DFT results

Crystal & Space group & Theory & Remark & Calculated band gap E$_{g}$ [eV] \\
\hline
C$_{13}$H$_{10}$ClNO$_{2}$ & P$\bar{1}$ & HSE & - & 2.94 \\
LiBaHoS$_{3}$ & Cmcm & HSE & 4f levels left out & 2.72 \\
Ga$_{3}$O$_{3}$N & P$\bar{6}$ & HSE & - & 2.67 \\
TbErCl$_{6}$ & C2 & HSE & 4f levels left out & 5.97 \\